First-principles data

rutile ZnF2 | r2SCAN | magnetic moment 0.00 μB per atom
orthorhombic CuGeO3 | r2SCAN | magnetic moment 0.00 μB per atom
triclinic CaGe3Se4 (P1, no. 1) | B3LYP | magnetic moment 0.00 μB per atom
Na2Hg7 (R-3m) | r2SCAN | magnetic moment 0.00 μB per atom
tetragonal Sc15Ti16N32 (P-4m2, no. 115) | r2SCAN | magnetic moment 0.00 μB per atom
rhombohedral La3Mg2N4 (R-3m, no. 166) | r²SCAN+rVV10 | magnetic moment 0.00 μB per atom
rhombohedral La9ScAl4S21 (R3, no. 146) | r2SCAN | magnetic moment 0.00 μB per atom
tetragonal Fe2NiH (I4mm, no. 107) | r2SCAN | magnetic moment 1.51 μB per atom
tetragonal K14Mg13ZnH16F26 (P-42m, no. 111) | r2SCAN | magnetic moment 0.00 μB per atom
monoclinic ZnGeCl4 (P21/c, no. 14) | HSE06 | magnetic moment 0.00 μB per atom
triclinic Zr6MnFeCo9ZnSn6 (P1, no. 1) | r2SCAN (remark: the magnetic order is undecided) | magnetic moment 0.01 μB per atom
Cu2Ga4Te7 (C2) | r²SCAN+rVV10 | magnetic moment 0.00 μB per atom
orthorhombic CoNi2Ga2Ge (P212121, no. 19) | r2SCAN | magnetic moment 0.00 μB per atom
hexagonal Zr6CuCd2 (P-62m, no. 189) | PBEsol | magnetic moment 0.00 μB per atom
Sr3Ta2O8 (C2/c) | r2SCAN | magnetic moment 0.00 μB per atom
orthorhombic Lu4HfO8 (Cmc21, no. 36) | r2SCAN | magnetic moment 0.00 μB per atom